First-principles data

Compound & System & Functional & Remark & Energy relative to the average O site (charge +1) [eV] \\
\hline
interstitial H in amorphous InGaZnO4 & mean over O sites bonded to 3 In + 1 Ga & r²SCAN & a learned potential made the glass; not checked against measurements & 0.10 \\